Computed values

| Compound | Space group | Case | Theory | Result |
|---|---|---|---|---|
| Pd4Cu3Sn2 | C2/m | (001) surface, 15.9 Å film | DFT (r2SCAN) | specific surface energy 1.55 J/m^2 |
| Sc6IrSb2 | P31m, No. 157 | - | hybrid DFT (HSE06) | density of states within about 0.4 eV of the Fermi energy 0.779 states/eV per atom |